{"compound": "TiS", "space_group": "P-6m2", "system": "(20-21) surface", "method": "r2SCAN+rVV10", "specific surface energy [J m-2]": 1.98}
{"compound": "Mg4ZnSe5 (10-2) surface", "space_group": "P21, No. 4", "method": "r²SCAN", "specific surface energy [J m-2]": 0.48}